TiTa2Mo [Immm], (010) surface, 9.2 Å film by LDA (VWN) (remark: doubtful: it includes the strain energy of another functional's geometry) => surface energy γ 2.48 J m-2
ZrNiSi2 [Cmcm], (100) surface, 9.2 Å film by r2SCAN meta-GGA => avg. NN distance rNN 2.361 Å, film thickness t from the outermost nuclear positions 7.747 Å, shortest nearest-neighbor distance 2.152 Å
Pd4Au4Bi, thin (100)-oriented layer, thickness ≈ 9 Å, indices referred to the ordered cell, Li substituted for the outermost Au by HSE06 hybrid DFT => calculated bandgap 0.00 eV
BaIn4Sb2 [#12], (010) facet, 5.1 Å thick film by HSE06 hybrid DFT (remark: doubtful: it includes the strain energy of another functional's geometry) => surface energy γ 0.39 J m-2
Mg2Cd3Se2Te3 [#119] by HSE06 hybrid DFT => a-axis lattice constant 4.500 Å, c lattice constant 31.66 Å, crystallographic density Dx 4.799 g/cm^3, avg. NN distance rNN 2.734 Å, shortest nearest-neighbor distance 2.682 Å
Na4SiCN4 [#12] by DFT (PBEsol) => cell volume per atom 14.2 Å³/atom
Mo2Sn3Te10 [C2/m] by MACE-MPA-0 (machine-learned potential) (remark: doubtful: it relaxed to a cell whose proportions differ from the given one's by over 8%) => K0 28 GPa
SnGe2SiO8 [Cmmm], neutral Ge vacancy, 24-atom cell, from the pure elements by BLYP+D3 (remark: doubtful: it includes the strain energy of another functional's geometry) => formation energy 9.61 eV
Cs2NiCl5 [#107], neutral Cl monovacancy (site 1 of 2), 32-atom host supercell, chemical potentials taken from the elemental phases by r2SCAN meta-GGA => formation energy 1.09 eV
Ni3In4 [#12], (110) facet, 7.8 Å thick film by HISS => calculated bandgap 0.00 eV
Ti3MoC3 [#63], (001) facet, 6.4 Å thick film by r²SCAN+SOC => work function 4.08 eV
ScPd2Ni [#123], neutral Ni monovacancy, 32-site supercell by DFT (PBEsol) => density of states N(E) averaged over approximately EF ± 0.4 eV 0.868 states/eV per atom, spin polarization ratio near the Fermi energy -16.75 %, largest local spin magnetic moment μ_spin 0.272 μ_B
La3Cu [#62], Sr incorporated on the La sublattice (15-fold site), substituted fraction x = 1/24 by HSE06 hybrid DFT => density of states N(E) averaged over approximately EF ± 0.4 eV 0.973 states/eV per atom
TaTi2O6 [P42/mnm], F substituting for O (site 1 of 2), 1 in 24 by HISS => total spin magnetic moment of the cell 5 μ_B, largest local spin magnetic moment μ_spin 0.752 μ_B
Mg3NbIr4 [P4/mmm] by MS1 => density of states N(E) averaged over approximately EF ± 0.4 eV 0.265 states/eV per atom
V8Cr [#139], (100) facet, 13.3 Å thick film by r2SCAN meta-GGA => avg. NN distance rNN 2.495 Å, film thickness t from the outermost nuclear positions 11.55 Å, shortest nearest-neighbor distance 2.406 Å